DFT results

Calculations on decohesion at a (111) layer of phosphorus atoms substituting for silicon in Si (space group Fd-3m, No. 227) (1 P per primitive in-plane unit cell (planar density 7.8 × 10¹⁴ cm⁻²), electrically neutral cell, fracture plane between layers originally 2.36 Å apart) with HSE06 on r2SCAN geometries (remark: not checked against measurements) yield a relaxed ΔW_sep per P atom (bulk-to-surface E_seg, negative if embrittling) of -1.63 eV, a relaxed (W_sep − W_sep,pure)/W_sep,pure of -63.5 % and a relaxed W_sep (total for the two surfaces) of 1.168 J m⁻².